An isolated sheet of SrBi2O4 (under an in-plane biaxial strain of -0.75%) was studied in HSE06@PBE, where its ionization potential equals 5.8 eV.
A sheet of PbTiCl3I3 (+0.8% biaxial strain in its plane) was studied in PW91 (remark: doubtful), where its ionization potential equals 6.1 eV.
An isolated sheet of Bi2Te3 (under an in-plane biaxial strain of -1%) was studied in PW91 (remark: doubtful: the k-points may have missed a band edge, or a crossing of bands), where its ionization potential equals 5.4 eV.
Within LDA, an isolated sheet of CrCl3 is found to have an ionization potential of 6.5 eV.
An isolated sheet of Sb2Te3 (under an in-plane biaxial strain of +3%) was studied in GGA-PBE, where its ionization potential equals 5.3 eV.
Within GGA-PBEsol, an isolated sheet of Sr3SO6 is found to have an ionization potential of 4.2 eV.
A sheet of GeSc2Se2Te2 was studied in GGA-PBE (remark: doubtful), where its ionization potential equals 4.8 eV.
An isolated sheet of CaH2O2 was studied in revPBE+D3(BJ), where its ionization potential equals 4.9 eV.
Within HSE06, a sheet of WSeTe (remark: doubtful) is found to have an ionization potential of 5.7 eV.
Within GGA-PBEsol, an isolated sheet of SnS2 is found to have an ionization potential of 6.7 eV.
An isolated sheet of HfSnSeS3 (εyy = +1.6%, other strain components zero, y in-plane and ⊥ shortest lattice vector) was studied in GGA-PBE, where its ionization potential equals 6.5 eV.
A sheet of TlGaS2 (on the lattice of TlGaSe2) was studied in HSE06@PBE (remark: doubtful), where its ionization potential equals 6.3 eV.
An isolated sheet of HfZrSnS6 (under an in-plane biaxial strain of -1.2%) was studied in HSE06, where its ionization potential equals 7.2 eV.
Within GGA-PBEsol, an isolated sheet of WTe2 is found to have an ionization potential of 4.8 eV.
Within LDA, an isolated sheet of ZrS2 (uniaxially strained in-plane by +1.2%, normal to a shortest lattice vector) is found to have an ionization potential of 6.4 eV.
Within HSE06@PBE, an isolated sheet of ordered In0.5Ga0.5S (under an in-plane biaxial strain of -3%) (remark: doubtful) is found to have an ionization potential of 7.1 eV.
Within HSE06@PBE, an isolated sheet of GaTe is found to have an ionization potential of 5.7 eV.
An isolated sheet of ordered GaTe0.5Se0.5 was studied in GGA-PBEsol (remark: doubtful), where its ionization potential equals 5.2 eV.
Within PBE+D3, a sheet of Be2SnSe6O is found to have an ionization potential of 5.9 eV.
An isolated sheet of HfBr2 was studied in GGA-PBEsol, where its ionization potential equals 4.2 eV.
Within GGA-PBE, an isolated sheet of MoS2 (εyy = +1.6%, other strain components zero, y in-plane and ⊥ shortest lattice vector) is found to have an ionization potential of 5.9 eV.
A sheet of Sn2SSe was studied in GGA-PBEsol, where its ionization potential equals 4.5 eV.
A sheet of Sb2SeTe2 (+1.2% biaxial strain in its plane) was studied in r2SCAN+D3(BJ) (remark: doubtful), where its ionization potential equals 5.1 eV.
An isolated sheet of W2MoTe6 was studied in GGA-PBEsol, where its ionization potential equals 4.8 eV.
An isolated sheet of ordered W0.5Mo0.5S2 was studied in PBEsol+SOC, where its ionization potential equals 5.7 eV.
An isolated sheet of W3S4Se2 was studied in HSE06@PBE (remark: doubtful), where its ionization potential equals 5.4 eV.
Within GGA-PBE, an isolated sheet of Li3InGa2S6 is found to have an ionization potential of 6.9 eV.
Within r²SCAN, a sheet of WO2 is found to have an ionization potential of 6.7 eV.
Within r²SCAN, an isolated sheet of SiP (under an in-plane biaxial strain of +2%) is found to have an ionization potential of 5.9 eV.
Within GGA-PBEsol, a sheet of Zn2PCl (remark: doubtful) is found to have an ionization potential of 4.1 eV.
An isolated sheet of ordered Sn0.5Ge0.5HfO3 (under an in-plane biaxial strain of +1%) was studied in r²SCAN (remark: doubtful), where its ionization potential equals 6.2 eV.
An isolated sheet of InSe (under an in-plane biaxial strain of +1%) was studied in GGA-PBE, where its ionization potential equals 5.9 eV.